Simulation summary

PBEsol gives orthorhombic Gd3Pd5 [Cmcm, No. 63] a mean surface energy of the equilibrium shape of 1.317 J/m², a share of the equilibrium shape on its main form of face of 30 %, a flatness of the equilibrium shape of 1.03, an elongation of the equilibrium shape of 1.03, a sphericity of the equilibrium shape of 0.97 and a formation energy of a 5 nm particle of -0.666 eV per atom. RPA, on RPBE's structures gives the (010) surface of CrB-type NbB [Cmcm] (sites: 1) an adsorption energy of OH in the RPA of -1.82 eV. r2SCAN+rVV10 gives the (111) η-carbide-type Mo3Co3N surface a surface energy of 2.87 J/m². r²SCAN gives monoclinic BaZn(SeO3)2 [P21/c, No. 14] a density of 4.61 g/cm³, an energy above competing phases of -1 meV/atom and a cohesive energy of 4.19 eV/atom.